Compound & Symmetry & Theory & Computed band gap [eV] \\
\hline
YAlN2 & C2/m & rev-vdW-DF2 & 1.04 \\